Computed values

vdW-DF-C09 gives a neutral P vacancy (next to 4 Nb and 2 Ta) in TaNbP2 (Imm2) (36-atom cell) (remark: doubtful) a total spin magnetic moment of the cell of 0.004 μ_B and a largest on-site spin moment of 0.000 μ_B.
r2SCAN+D3(BJ) predicts that TiPtSe<sub>2</sub>Te<sub>2</sub> (Pm) has a volume per atom of 24 A^3/atom.